{"compound": "AlCl₃ on the unhydroxylated, clean rutile TiO₂(110) slab", "system": "non-dissociative adsorption, θ = 0.87 nm⁻²", "method": "r²SCAN+rVV10", "shortest bond from adsorbate Cl to surface Ti [Å]": 2.42, "shortest bond from adsorbate Al to surface O [Å]": 1.90, "largest change in Al-Cl bond length on adsorption [Å]": 0.320}
{"compound": "SiMe3Cl adsorbed on bare TiN(111), ending in Ti", "system": "non-dissociative adsorption, θ = 1.08 nm⁻²", "method": "r²SCAN+rVV10", "remark": "the slab's magnetism is unchecked; the slab's magnetism is probably much exaggerated; at best metastable, as a reacted form is lower in r2SCAN+rVV10", "shortest bond from adsorbate Cl to surface Ti [Å]": 2.52, "largest change in Si-Cl bond length on adsorption [Å]": 0.153, "largest change in Si-C bond length on adsorption [Å]": -0.017}